First-principles data

r2SCAN+rVV10 predicts that a surface Ru atom (bonded to O and 9 Ru, and to 2 C of the adsorbate; 0.9 Å below the adsorbate-free surface's top heavy atom) beside intact adsorbed RuCpEt(CO)2 on Ru(0001), with a quarter layer of O in hcp hollows (2×2) (coverage 0.99 per nm²) (remark: at best metastable, as a reacted form is lower) has a d_Ru-O of 2.04 angstrom, a minimum Ru–Ru bond length of 2.65 angstrom, a maximum bond distance r_max(Ru–Ru) of 2.85 angstrom, a smallest r(Ru–C) to the adsorbed species of 2.21 angstrom and a d_max(Ru–C) to the adsorbate of 2.23 angstrom.